Compound; Symmetry; Method; Formation energy per atom [eV per atom]
Ba12Ga3O4; Im-3; r²SCAN+rVV10; -1.3
TmOBr; P4/nmm; HSE06+D3; -3.2
BaZnOS; Cmcm; r²SCAN+rVV10; -2.1
Sc2Pt2Sn; P4/mbm; r²SCAN; -1.2
Ca5Zn3; I4/mcm; r²SCAN; -0.2
AgSi23O48; P1; r²SCAN; -2.8
Zn3TeSe2; Cc; r²SCAN+rVV10; -0.7
SrCa2V2O8; R-3; r²SCAN+U; -3.0